Calculations on AlMe3 adsorbed on fluorinated bixbyite In2O3(111), with 3.4 bridging F per nm² (coverage 0.56 per nm², intact) with RPA+rSE@PBEsol//r²SCAN+rVV10 (remark: not checked against measurements; counts from the monomer, though the vapour can be largely dimers; at best metastable, as a reacted form is lower in r2SCAN+rVV10) yield an E$_{slab}$+ads − E$_{slab}$ − E$_{ads}$,free of -1.85 eV.

Calculations on Hf(NMe2)4 adsorbed on bare MgO(100) (coverage 0.71 per nm², intact) with r²SCAN+rVV10 (remark: not checked against measurements) yield an E$_{slab}$+ads − E$_{slab}$ − E$_{ads}$,free of -1.88 eV.

With rev-vdW-DF2//r²SCAN+rVV10, we obtain for β-Si$_{3}$N$_{4}$(0001) with 6.0 F and 6.0 NH per nm² and adsorbed SiH$_{4}$ (coverage 0.67 per nm², intact) (remark: not checked against measurements) an E$_{slab}$+ads − E$_{slab}$ − E$_{ads}$,free of -0.23 eV.

Calculations on trimethylsiloxy-functionalized α-cristobalite SiO$_{2}$(101) (2.4 OSiMe3 and 2.4 OH per nm²) with adsorbed SiF$_{4}$ (coverage 0.61 per nm², intact) with ωB97M-V//r²SCAN+rVV10 (remark: not checked against measurements; one of several forms of this termination; at best metastable, as a reacted form is lower in r2SCAN+rVV10) yield an E$_{slab}$+ads − E$_{slab}$ − E$_{ads}$,free of -0.41 eV.

Calculations on Cl$_{2}$ adsorbed on the hydroxylated monoclinic HfO$_{2}$ (-111) surface (2.3 terminal OH/nm² and 2.3 bridging OH/nm²) (coverage 0.76 per nm², intact) with RPBE-D3//r²SCAN+rVV10 (remark: not checked against measurements) yield an E$_{slab}$+ads − E$_{slab}$ − E$_{ads}$,free of -0.58 eV.

Calculations on trimethyl(pyrrolidino)silane adsorbed on bare monoclinic WO3(001) (coverage 0.92 per nm², intact) with rev-vdW-DF2//r²SCAN+rVV10 (remark: not checked against measurements; the gap nearly closes, so it's sensitive to the cell and method; at best metastable, as a reacted form is lower in r2SCAN+rVV10) yield an E$_{slab}$+ads − E$_{slab}$ − E$_{ads}$,free of -1.13 eV.

With vdW-DF2, we obtain for Ti(OtBu)4 adsorbed on bare Cu(111) (coverage 0.67 per nm², intact) (remark: the same calculation in r2SCAN+rVV10 missed its lab check) an E$_{slab}$+ads − E$_{slab}$ − E$_{ads}$,free of -0.80 eV.

With RPBE//rev-vdW-DF2, we obtain for RuO4 adsorbed on Ru(10-11) (remark: the same calculation in rev-vdW-DF2 missed its lab check; some starts fell apart, so it may be short-lived) a chemisorption or physisorption energy (negative if bound) of -4.37 eV and an E$_{f}$ [reference phases: Ru(s), H$_{2}$O(g), H$_{2}$(g)] of 1.61 eV.

With RPBE//rev-vdW-DF2, we obtain for NbH3Cp2 adsorbed on Si-terminated NbSi2(10-12) (remark: the same calculation in rev-vdW-DF2 missed its lab check) a chemisorption or physisorption energy (negative if bound) of -0.16 eV and an E$_{f}$ [reference phases: Nb(s), CH$_{4}$(g), H$_{2}$(g)] of 12.07 eV.

Calculations on CH$_{3}$/Al-terminated RuAl(100) with an O precoverage of 16.7 nm⁻² (1.07 nm² cell) with rev-vdW-DF2 (remark: this method missed its lab check on clean surfaces; the surface itself rearranges; the layer rearranges into a lower form than its reference; an adsorbed state may be short-lived; the layer has a lower arrangement that the search missed) yield a chemisorption or physisorption energy (negative if bound) of -0.67 eV and a change in adsorption energy relative to the clean surface (positive = weaker binding) of 1.69 eV.

Calculations on Mo(321) with adsorbed SiH$_{2}$Cl$_{2}$ with optB88-vdW//rev-vdW-DF2 (remark: the same calculation in rev-vdW-DF2 missed its lab check; some starts fell apart, so it may be short-lived) yield a chemisorption or physisorption energy (negative if bound) of -0.87 eV and a formation energy w.r.t. HCl(g) + SiH$_{4}$(g) + H$_{2}$(g) of -2.51 eV.

With optB88-vdW//rev-vdW-DF2, we obtain for Co(Me-amd)2 adsorbed on Co/Si-terminated CoSi(100) precovered with 6.4 Cl per nm² (1.56 nm² cell, Me-amd: N,N'-dimethylacetamidinate) (remark: the same calculation in rev-vdW-DF2 missed its lab check on clean surfaces) a chemisorption or physisorption energy (negative if bound) of -2.64 eV.

With RPBE//rev-vdW-DF2, we obtain for adsorbed CH$_{3}$CH$_{2}$CH$_{3}$ on Sc–Si-terminated ScSi(010) (lattice constants ordered c < a < b) (remark: the same calculation in rev-vdW-DF2 missed its lab check; the program warned about an electronic state) a chemisorption or physisorption energy (negative if bound) of 0.14 eV and a ΔE$_{form}$ (ref. CH$_{4}$(g) and H$_{2}$(g)) of 1.74 eV.

Calculations on BuSH adsorbed on bare Co(0001) (coverage 1.19 per nm², intact) with r²SCAN+rVV10 (remark: this method missed its lab check; at best metastable, as a reacted form is lower in r2SCAN+rVV10) yield an E$_{slab}$+ads − E$_{slab}$ − E$_{ads}$,free of -1.60 eV.

With r²SCAN+rVV10, we obtain for MeSH adsorbed on W(110), with half a layer of O in threefold hollows (2×1) (coverage 0.88 per nm², intact) (remark: not checked against measurements; at best metastable, as a reacted form is lower in r2SCAN+rVV10) an E$_{slab}$+ads − E$_{slab}$ − E$_{ads}$,free of -1.16 eV.

Calculations on SiMe2Cl2 adsorbed on Si(100)-(2×1), with one Cl on each dimer atom (coverage 0.85 per nm², intact) with HSE06-D3//r²SCAN+rVV10 (remark: not checked against measurements) yield an E$_{slab}$+ads − E$_{slab}$ − E$_{ads}$,free of -0.36 eV.

With rev-vdW-DF2, we obtain for CH$_{2}$F$_{2}$ on clean C54-TiSi$_{2}$(001) (coverage 0.64 per nm², intact) (remark: not checked against measurements; the thin slab distorts; the surface is metastable, as it has a lower form) an E$_{slab}$+ads − E$_{slab}$ − E$_{ads}$,free of -0.52 eV.

With r²SCAN+rVV10//rev-vdW-DF2, we obtain for Ni(111) with adsorbed NH$_{3}$ (remark: the same calculation in rev-vdW-DF2 missed its lab check) a chemisorption or physisorption energy (negative if bound) of -1.05 eV.

With RPBE-D3//r²SCAN+rVV10, we obtain for ZrCl$_{4}$ adsorbed on OH-terminated amorphous Al$_{2}$O$_{3}$ (7.2 OH nm⁻²) (coverage 0.90 per nm², intact) (remark: not checked against measurements; one small patch, and a learned potential made the glass; the surface is metastable, as it has a lower form; a bond of the surface opens) an E$_{slab}$+ads − E$_{slab}$ − E$_{ads}$,free of -1.92 eV.

Calculations on SiHMe3 adsorbed on a free monolayer of WSe2 (coverage 0.66 per nm², intact) with HSE06-D3//r²SCAN+rVV10 (remark: not checked against measurements) yield an E$_{slab}$+ads − E$_{slab}$ − E$_{ads}$,free of -0.57 eV.

With RPBE-D3//r²SCAN+rVV10, we obtain for CO adsorbed on a bare amorphous InGaZnO$_{4}$ slab (coverage 0.86 per nm², intact) (remark: not checked against measurements; one small patch, and a learned potential made the glass; a bond of the surface opens) an E$_{slab}$+ads − E$_{slab}$ − E$_{ads}$,free of -0.90 eV.

With RPBE-D3//r²SCAN+rVV10, we obtain for an amorphous Si₂N₂O surface (NH₂: 1.7 nm⁻², OH: 3.4 nm⁻², NH: 3.4 nm⁻²) with adsorbed Mo(CO)₆ (coverage 0.85 per nm², intact) (remark: not checked against measurements; one small patch, and a learned potential made the glass; the surface is metastable, as it has a lower form) an E$_{slab}$+ads − E$_{slab}$ − E$_{ads}$,free of -0.58 eV.

With r²SCAN+rVV10, we obtain for benzotriazole adsorbed on bare cubic TaN(100), distorted (coverage 0.65 per nm², intact) (remark: this method missed its lab check; the thin slab distorts; the surface is metastable, as it has a lower form) an E$_{slab}$+ads − E$_{slab}$ − E$_{ads}$,free of -2.67 eV.

Calculations on Hf(MeCp)2Me(OMe) adsorbed on bare TiN(100) (coverage 0.56 per nm², intact) with rev-vdW-DF2 (remark: the same calculation in r2SCAN+rVV10 missed its lab check) yield an E$_{slab}$+ads − E$_{slab}$ − E$_{ads}$,free of -1.06 eV.